Computed values

- orthorhombic Zr3Pd2Si3 in Cmcm, no. 63: PET-OMat-S (machine-learned potential) lowest optical phonon at the zone centre (negative if imaginary) 76.53 cm⁻¹
- monoclinic LaYTa2O8 in C2, no. 5, +2% biaxial (001) strain at constant perpendicular cell length: DFT-PBEsol mean electron mass 1.24 m_e